First-principles data

With ωB97M-V//ωB97X-D3(BJ), we obtain for the gas-phase electron-impact dissociative ionization GeF$_2$Br + e⁻ → Br⁺ + GeF$_2$ + 2e⁻ (remark: not checked against measurements) a thermochemical threshold energy at 0 K of 12.65 eV.

With r²SCAN-D4//ωB97X-D3(BJ), we obtain for the gas-phase dissociative ionization e⁻ + Ti(C5Me5)(OMe) → Ti(OMe) + C5Me5⁺ + 2 e⁻ (remark: not checked against measurements; a ground state's spin is unsure) a thermochemical threshold energy at 0 K of 10.79 eV.

With r²SCAN-D4//ωB97X-D3(BJ), we obtain for H⁻ formation from gaseous VH$_4$ by electron-induced ion-pair dissociation, leaving a rearranged VH$_3$⁺ fragment (remark: not checked against measurements) a thermochemical threshold energy at 0 K of 8.19 eV.

With B2GP-PLYP-D3(BJ)//ωB97X-D3(BJ), we obtain for the gas-phase dissociative electron attachment e⁻ + SnMe3(O2CH) → SnMe2(O2CH) + CH3⁻ (remark: not checked against measurements) a thermochemical threshold energy at 0 K of 2.98 eV.

Calculations on the gas-phase dissociative electron attachment e⁻ + InMe(NMe3) → InMe⁻ + NMe3 with CCSD(T)//ωB97X-D3(BJ) (remark: not checked against measurements) yield a thermochemical threshold energy at 0 K of 0.35 eV.

With PBE0-D3(BJ)//ωB97X-D3(BJ), we obtain for the gas-phase ion-pair formation e⁻ + CH2I → CH2⁺ + I⁻ + e⁻ (remark: not checked against measurements) a thermochemical threshold energy at 0 K of 10.37 eV.

With B2GP-PLYP-D3(BJ)//ωB97X-D3(BJ), we obtain for the gas-phase dissociative ionization e⁻ + TaCl4(dmae) → TaCl3(dmae)⁺ + Cl + 2 e⁻ (dmae: 2-dimethylaminoethoxo) (remark: not checked against measurements) a thermochemical threshold energy at 0 K of 9.95 eV.

With CCSD(T)//ωB97X-D3(BJ), we obtain for the ionizing electron–HfCl$_3$(OH) collision producing HfCl$_3$ + OH⁺ + 2e in the gas phase (remark: not checked against measurements) a thermochemical threshold energy at 0 K of 18.73 eV.

With r²SCAN-D4//ωB97X-D3(BJ), we obtain for the gas-phase dissociative ionization e⁻ + GaMe2(CH2SiMe3) → GaMe(CH2SiMe3) + CH3⁺ + 2 e⁻ (remark: not checked against measurements) a thermochemical threshold energy at 0 K of 13.15 eV.

Calculations on the gas-phase dissociative electron attachment e⁻ + InH(OMe)2 → In(OMe)2⁻ + H with ωB97M-V//ωB97X-D3(BJ) (remark: not checked against measurements) yield a thermochemical threshold energy at 0 K of 0.34 eV.

Calculations on the gas-phase dissociative electron attachment e⁻ + PhCN → Ph + CN⁻ (parent molecule: benzonitrile) with PBE0-D3(BJ)//ωB97X-D3(BJ) (remark: not checked against measurements) yield a thermochemical threshold energy at 0 K of 2.00 eV.

With CCSD(T)//ωB97X-D3(BJ), we obtain for the gas-phase dissociative ionization e⁻ + SnHEt → SnH + C2H5⁺ + 2 e⁻ (remark: not checked against measurements) a thermochemical threshold energy at 0 K of 10.22 eV.

Calculations on the gas-phase dissociative electron attachment e⁻ + SiH2Me2 → SiHMe2 + H⁻ with B2GP-PLYP-D3(BJ)//ωB97X-D3(BJ) (remark: not checked against measurements) yield a thermochemical threshold energy at 0 K of 3.38 eV.

Calculations on the gas-phase ion-pair formation e⁻ + BF3(NCMe) → BF2(NCMe)⁺ + F⁻ + e⁻ (NCMe: acetonitrile) with B2GP-PLYP-D3(BJ)//ωB97X-D3(BJ) (remark: not checked against measurements) yield a thermochemical threshold energy at 0 K of 8.91 eV.

Calculations on the gas-phase dissociative ionization e⁻ + Ti(MeCp)F3 → Ti(MeCp)F2 + F⁺ + 2 e⁻ with ωB97M-V//ωB97X-D3(BJ) (remark: not checked against measurements) yield a thermochemical threshold energy at 0 K of 22.64 eV.

Calculations on the gas-phase dissociative electron attachment e⁻ + AlCl3(SMe2) → AlCl3⁻ + Me2S with CCSD(T)//ωB97X-D3(BJ) (remark: not checked against measurements) yield a thermochemical threshold energy at 0 K of -0.09 eV.

With CCSD(T)//ωB97X-D3(BJ), we obtain for the gas-phase ion-pair formation e⁻ + InH2(NHMe) → InH(NHMe)⁺ + H⁻ + e⁻ (remark: not checked against measurements) a thermochemical threshold energy at 0 K of 8.90 eV.

Calculations on the gas-phase dissociative electron attachment e⁻ + Sb(NH2) → Sb + NH2⁻ with r²SCAN-D4//ωB97X-D3(BJ) (remark: not checked against measurements; a ground state's spin is unsure) yield a thermochemical threshold energy at 0 K of 1.77 eV.

Calculations on the gas-phase dissociative ionization e⁻ + TaF(NH2) → TaF + NH2⁺ + 2 e⁻ with PBE0-D3(BJ)//ωB97X-D3(BJ) (remark: not checked against measurements; a ground state's spin is unsure) yield a thermochemical threshold energy at 0 K of 15.64 eV.

With ωB97M-V//ωB97X-D3(BJ), we obtain for the gas-phase dissociative ionization e⁻ + CoCp(CO)(PH3) → CoCp(CO) + PH3⁺ + 2 e⁻ (remark: not checked against measurements; the double hybrid and the other functionals disagree) a thermochemical threshold energy at 0 K of 10.55 eV.

With CCSD(T)//ωB97X-D3(BJ), we obtain for the dissociative attachment process e + OsO$_2$F$_2$ → F + OsO$_2$F⁻ in the gas phase (remark: not checked against measurements; some of this molecule's thresholds have a large triples correction) a thermochemical threshold energy at 0 K of 0.76 eV.

Calculations on the gas-phase dissociative ionization e⁻ + ZrCl3(OMe) → ZrCl2(OMe)⁺ + Cl + 2 e⁻ with PBE0-D3(BJ)//ωB97X-D3(BJ) (remark: not checked against measurements) yield a thermochemical threshold energy at 0 K of 12.07 eV.

With PBE0-D3(BJ)//ωB97X-D3(BJ), we obtain for electron-attachment-induced SiH$_3$ loss from gas-phase Ir(SiH$_3$)(CO) giving Ir(CO)⁻ (remark: not checked against measurements) a thermochemical threshold energy at 0 K of 1.63 eV.

Calculations on the gas-phase dissociative ionization e⁻ + SiF2(NEt2) → SiF2 + NEt2⁺ (rearranged) + 2 e⁻ with r²SCAN-D4//ωB97X-D3(BJ) (remark: not checked against measurements) yield a thermochemical threshold energy at 0 K of 7.38 eV.

With B2GP-PLYP-D3(BJ)//ωB97X-D3(BJ), we obtain for the gas-phase ion-pair formation e⁻ + SnH2(NMe2) → SnH2⁺ (as loosely held pieces) + NMe2⁻ + e⁻ (remark: not checked against measurements) a thermochemical threshold energy at 0 K of 8.79 eV.

Calculations on the gas-phase electron-impact dissociative ionization e + NiHI → NiH⁺ + I + 2e with PBE0-D3(BJ)//ωB97X-D3(BJ) (remark: not checked against measurements) yield a thermochemical threshold energy at 0 K of 10.83 eV.

With ωB97M-V//ωB97X-D3(BJ), we obtain for the gas-phase ion-pair formation e⁻ + InEt2Cl → InEtCl⁻ + C2H5⁺ + e⁻ (remark: not checked against measurements) a thermochemical threshold energy at 0 K of 8.36 eV.

With PBE0-D3(BJ)//ωB97X-D3(BJ), we obtain for the gas-phase dissociative ionization e⁻ + MgEt(OH) → Mg(OH)⁺ + C2H5 + 2 e⁻ (remark: not checked against measurements) a thermochemical threshold energy at 0 K of 9.79 eV.

With ωB97M-V//ωB97X-D3(BJ), we obtain for the gas-phase ion-pair formation e⁻ + Mo(NtBu)(NH2) → Mo(NH2)⁻ + NtBu⁺ (rearranged) + e⁻ (remark: not checked against measurements) a thermochemical threshold energy at 0 K of 9.94 eV.

With B2GP-PLYP-D3(BJ)//ωB97X-D3(BJ), we obtain for the ionizing electron–W(CO)$_3$(PH$_3$) collision producing W(CO)$_3$ + PH$_3$⁺ + 2e in the gas phase (remark: not checked against measurements) a thermochemical threshold energy at 0 K of 11.41 eV.

With B2GP-PLYP-D3(BJ)//ωB97X-D3(BJ), we obtain for gas-phase negative ion formation via e⁻ + TiF(OH)$_3$ → Ti(OH)$_3$ + F⁻ (remark: not checked against measurements) a thermochemical threshold energy at 0 K of 2.45 eV.

Calculations on the gas-phase ion-pair formation e⁻ + W(NtBu)2(NMe2)2 → W(NtBu)2(NMe2)⁺ + NMe2⁻ + e⁻ with PBE0-D3(BJ)//ωB97X-D3(BJ) (remark: not checked against measurements) yield a thermochemical threshold energy at 0 K of 9.65 eV.